Formula	Case	Method	Remark	net growth per cycle (GPC) of Sc at 200 °C [atoms/nm²]	net growth per cycle (GPC) of Sc at 300 °C [atoms/nm²]
thermal atomic layer deposition of ScSi on the Sc/Si-terminated ScSi(010) surface (axes c < a < b) using ScCl3, followed by SiHCl3 and then H2	doses: 10 Pa for 2 s then 100 Pa for 10 s then 100 Pa for 10 s, with 5 s purges	a mean-field microkinetic model on rev-vdW-DF2 (worse than guessing on published processes)	this model missed its lab check; the model has no silicide that is richer in Si; some by-products' volatility is assumed; saturation is unsure, as dense layers rebuild the surface; no growth of ScSi; that may be false, as this functional puts deposition too far uphill; growth may be false, as a reactant would probably just condense	0.00	0.00